With r²SCAN+rVV10, we obtain for monoclinic CsBSe$_3$ (Cc) a calculated least direct gap of 2.09 eV.
With r²SCAN+U+rVV10, we obtain for orthorhombic Cs$_2$CoAuI$_6$ (Fmmm) a calculated least direct gap of 0.23 eV and a calculated band gap with spin-orbit coupling of 0.18 eV.
With r²SCAN, we obtain for orthorhombic KYTiO$_4$ (Pbcm) an electron density of states mass of 2.1 m_e, an effective density of conduction states at 300 K of 7.5e+19 per cm³, a distance to the next conduction band of 0.01 eV, a hole mass of 2.9 m_e, a hole density of states mass of 4.1 m_e and an effective density of valence states at 300 K of 2.1e+20 per cm³.
Calculations on TiRu4Sn3 (I4/mmm) with r²SCAN (remark: metallic, and in good metals electrons carry most of the heat) yield a bulk over shear modulus of 2.26, a longitudinal sound speed of 5.60 km/s, a transverse sound speed of 2.95 km/s, a mean sound speed of 3.30 km/s, a Debye temperature of 391 K and a minimum lattice thermal conductivity of 1.0 W/(m K).
With r²SCAN, we obtain for trigonal Ti$_3$Pd$_4$Sn$_2$ (P$\bar{3}$m1) a mean Bader charge (Ti) of 1.26 e, a mean Bader charge (Pd) of -0.96 e and a mean Bader charge (Sn) of 0.03 e.
Calculations on SnNbSe2 (P-6m2) with r²SCAN yield a colour CIELAB (L*) of 70, a colour CIELAB (a*) of 4, a colour CIELAB (b*) of -2 and a colour CIELAB (C*) of 5.
With r²SCAN+rVV10, we obtain for LaBiS (I4/mmm) an electrons per atom (filled shells, La 5d) of 1.8, an electrons per atom (filled shells, La 4f) of 0.2, a band centre from the Fermi level (filled shells, La 4f) of -2.10 eV, an electrons per atom (filled shells, Bi 6s) of 1.7, a band centre from the Fermi level (filled shells, Bi 6s) of -10.78 eV and an electrons per atom (filled shells, Bi 6p) of 3.3.
Calculations on triclinic Yb(IO$_3$)$_3$·2H$_2$O (P$\bar{1}$) with r²SCAN+rVV10 yield a mean Bader charge (Yb) of 2.28 e, a mean Bader charge (H) of 0.63 e, a mean Bader charge (I) of 2.72 e and a mean Bader charge (O) of -1.18 e.
With r²SCAN+rVV10, we obtain for orthorhombic GaSbS$_3$ (Pnma) a field gradient Vzz (Ga) of -8.47 ×10²¹ V/m², a field gradient's asymmetry (Ga) of 0.63, a quadrupole coupling size (Ga) of 35.0 MHz, a highest NQR line (Ga) of 18.6 MHz, a field gradient Vzz (Sb) of -24.9 ×10²¹ V/m² and a field gradient's asymmetry (Sb) of 0.09.
Calculations on monoclinic K$_2$BiSbS$_4$ (P2/m) with r²SCAN+rVV10 yield a band centre from the valence band top (filled shells, Sb 5s) of -7.61 eV, an electrons per atom (filled shells, Sb 5p) of 2.2, an electrons per atom (filled shells, S 3p) of 4.9 and a band centre from the valence band top (filled shells, S 3p) of -2.17 eV.
Calculations on orthorhombic LiAgPbI$_4$ (Imma) with r²SCAN+rVV10 yield a mean Bader basin volume (Li) of 4.3 Å³, a mean Bader basin volume (Ag) of 26.3 Å³, a mean Bader basin volume (Pb) of 26.5 Å³ and a mean Bader basin volume (I) of 48.5 Å³.
With r²SCAN, we obtain for Rb4NaCd3F12 (Im-3m) a net magnetic moment of 0.05 μB per atom.